{"compound": "monoclinic Y₆BSe₃S₂ (010) surface", "space_group": "C2/m", "system": "d_slab = 5.9 Å", "method": "r2SCAN meta-GGA", "density of states within about 0.2 eV of the Fermi level [states/eV per atom]": 0.495}
{"compound": "tetragonal ZnNb₄Si (101) surface", "space_group": "P4/mcc", "system": "d_slab = 7.8 Å", "method": "r2SCAN meta-GGA", "density of states within about 0.2 eV of the Fermi level [states/eV per atom]": 0.810}
{"compound": "Fe2CoPt3", "space_group": "P2/m", "method": "r²SCAN+rVV10", "density of states within about 0.2 eV of the Fermi level [states/eV per atom]": 0.603, "spin polarisation near the Fermi level [%]": -57.21, "largest spin moment on one atom [μB]": 3.338}
{"compound": "Ti2C", "system": "(100) film, about 10 Å thick", "method": "HISS", "density of states within about 0.2 eV of the Fermi level [states/eV per atom]": 0.650}
{"compound": "monoclinic CrWV₃", "space_group": "C2/m", "method": "SG4", "density of states within about 0.2 eV of the Fermi level [states/eV per atom]": 1.048}
{"compound": "tetragonal Pd₃Ta₂ (110) surface", "space_group": "I4/mmm", "system": "d_slab = 4.0 Å", "method": "DFT (PBEsol)", "density of states within about 0.2 eV of the Fermi level [states/eV per atom]": 1.033}
{"compound": "tetragonal InPt₈ (100) surface", "space_group": "I4/mmm", "system": "d_slab = 16.8 Å", "method": "HSE12s", "density of states within about 0.2 eV of the Fermi level [states/eV per atom]": 0.748}
{"compound": "tetragonal Ni₂PtCo₂ (110) surface", "space_group": "I4/mmm", "system": "d_slab = 3.6 Å", "method": "HSE06 hybrid DFT", "remark": "doubtful: the cells may be in different spin or electronic states, so their differences needn't come from the stated change", "density of states within about 0.2 eV of the Fermi level [states/eV per atom]": 0.280, "spin polarisation near the Fermi level [%]": -9.58, "largest spin moment on one atom [μB]": 2.219}
{"compound": "cubic AlFeMnMo (110) surface", "space_group": "F4̄3m", "system": "d_slab = 8.2 Å", "method": "rMS-RPBEl", "density of states within about 0.2 eV of the Fermi level [states/eV per atom]": 0.470, "spin polarisation near the Fermi level [%]": -67.06, "largest spin moment on one atom [μB]": 3.181}
{"compound": "tetragonal VZrSb", "space_group": "I4/mmm", "method": "OFR2", "density of states within about 0.2 eV of the Fermi level [states/eV per atom]": 0.603}
{"compound": "beta-Nb2C", "space_group": "P-31m", "system": "(11-20) surface, 5.4 Å film", "method": "r²SCAN+SOC", "density of states within about 0.2 eV of the Fermi level [states/eV per atom]": 0.921}
{"compound": "orthorhombic In₂IrO₆ (100) surface", "space_group": "Pnnm", "system": "d_slab = 10.0 Å", "method": "r2SCAN meta-GGA", "density of states within about 0.2 eV of the Fermi level [states/eV per atom]": 0.586}
{"compound": "monoclinic NbZrTe₄", "space_group": "C2/m", "method": "r2SCAN meta-GGA", "density of states within about 0.2 eV of the Fermi level [states/eV per atom]": 0.528}
{"compound": "tetragonal TaHfSi (001) surface", "space_group": "I4/mmm", "system": "d_slab = 14.5 Å", "method": "HSEsol", "density of states within about 0.2 eV of the Fermi level [states/eV per atom]": 0.364}
{"compound": "monoclinic Sn₄Ni₂Co (110) surface", "space_group": "C2/m", "system": "d_slab = 3.8 Å", "method": "r²SCAN+rVV10", "density of states within about 0.2 eV of the Fermi level [states/eV per atom]": 0.520, "spin polarisation near the Fermi level [%]": -20.64, "largest spin moment on one atom [μB]": 1.955}
{"compound": "tetragonal Au₂Ba (110) surface", "space_group": "I4₁/amd", "system": "d_slab = 7.8 Å", "method": "r2SCAN meta-GGA", "remark": "doubtful: the k-mesh, or the interpolation on it, may be too coarse", "density of states within about 0.2 eV of the Fermi level [states/eV per atom]": 0.304}
{"compound": "K3Sb2", "space_group": "C2/c", "system": "(110) surface, 12.9 Å film", "method": "HSE06 hybrid DFT", "density of states within about 0.2 eV of the Fermi level [states/eV per atom]": 0.532}
{"compound": "trigonal Zn₂Cu₂MgSr (112̄0) surface", "space_group": "P3̄m1", "system": "d_slab = 8.6 Å", "method": "r²SCAN+D4", "remark": "doubtful", "density of states within about 0.2 eV of the Fermi level [states/eV per atom]": 0.592}
{"compound": "Zr4Ag", "space_group": "I4/mmm", "system": "(101) surface, 9.4 Å film", "method": "HISS", "density of states within about 0.2 eV of the Fermi level [states/eV per atom]": 0.768}
{"compound": "MoV₂Ti", "system": "(110)-oriented film, around 9 angstroms thick, outermost titanium swapped out for hafnium", "method": "r2SCAN meta-GGA", "density of states within about 0.2 eV of the Fermi level [states/eV per atom]": 1.397}
{"compound": "ZrTaIr2", "space_group": "P4/mmm", "system": "(110) surface, 10.5 Å film", "method": "HLE17", "density of states within about 0.2 eV of the Fermi level [states/eV per atom]": 1.213}
{"compound": "tetragonal FeRuLaP₂ (100) surface", "space_group": "I4̄m2", "system": "d_slab = 5.9 Å", "method": "HISS", "density of states within about 0.2 eV of the Fermi level [states/eV per atom]": 0.269}
{"compound": "orthorhombic CoMo₅Ta₆ (001) surface", "space_group": "Immm", "system": "d_slab = 6.7 Å", "method": "WC", "density of states within about 0.2 eV of the Fermi level [states/eV per atom]": 1.093, "spin polarisation near the Fermi level [%]": -3.46, "largest spin moment on one atom [μB]": 1.053}
{"compound": "tetragonal ZnAg₃Y₄ (110) surface", "space_group": "P4/mmm", "system": "d_slab = 5.0 Å", "method": "HISS", "remark": "doubtful", "density of states within about 0.2 eV of the Fermi level [states/eV per atom]": 0.827}
{"compound": "monoclinic SnInSr₂ (100) surface", "space_group": "P2₁/m", "system": "d_slab = 18.7 Å", "method": "sX-LDA", "density of states within about 0.2 eV of the Fermi level [states/eV per atom]": 0.520}
{"compound": "ZrPd2Cu", "space_group": "Pmmn", "system": "(001) surface, 9.7 Å film", "method": "r2SCAN meta-GGA", "density of states within about 0.2 eV of the Fermi level [states/eV per atom]": 0.544}
{"compound": "MnFeAl", "space_group": "P4/nmm", "method": "MVS", "density of states within about 0.2 eV of the Fermi level [states/eV per atom]": 0.762, "spin polarisation near the Fermi level [%]": -42.78, "largest spin moment on one atom [μB]": 2.998}
{"compound": "Co₃Fe₄", "system": "(001)-oriented film, film thickness ~10 Å, {100}-oriented with respect to the parent cubic axes", "method": "MS-B86bl", "density of states within about 0.2 eV of the Fermi level [states/eV per atom]": 0.818, "spin polarisation near the Fermi level [%]": -62.59, "largest spin moment on one atom [μB]": 3.096}
{"compound": "cubic MoW (111) surface", "space_group": "Fd3̄m", "system": "d_slab = 3.6 Å", "method": "HSE06 hybrid DFT", "density of states within about 0.2 eV of the Fermi level [states/eV per atom]": 1.276}
{"compound": "cubic Rh₄MgSe₈ (001) surface", "space_group": "F4̄3m", "system": "d_slab = 15.6 Å", "method": "rMS-RPBEl", "density of states within about 0.2 eV of the Fermi level [states/eV per atom]": 0.574}
{"compound": "tetragonal AgAu₄Mn (110) surface", "space_group": "P4/mmm", "system": "d_slab = 9.5 Å", "method": "HSE06 hybrid DFT", "remark": "not the ground state", "density of states within about 0.2 eV of the Fermi level [states/eV per atom]": 0.315, "spin polarisation near the Fermi level [%]": -4.85, "largest spin moment on one atom [μB]": 4.620}
{"compound": "monoclinic In₃Pd₂Mg₂ (110) surface", "space_group": "C2/m", "system": "d_slab = 7.8 Å", "method": "DFT (PBEsol)", "density of states within about 0.2 eV of the Fermi level [states/eV per atom]": 0.412}